Calculated properties

Calculations on ordered Na$_{0.75}$Li$_{0.25}$I [Pm$\bar{3}$m] with GGA-PBEsol (remark: doubtful: the cell and its end members may not have kept one structure) yield an excess enthalpy over a mechanical mixture of Fm$\bar{3}$m NaI and Fm$\bar{3}$m LiI of 17.77 meV atom⁻¹.
Calculations on the bcc Fe (110) surface [Im$\bar{3}$m] (thickness t = 7.9 Å) with PET-OMat-S (machine-learned potential) yield a γ$_{surf}$ of 2.58 J m⁻². Experimentally, Fe (δ, Im-3m) has a mean surface energy of 1.91 J/m² (at melting point, in argon, zero creep).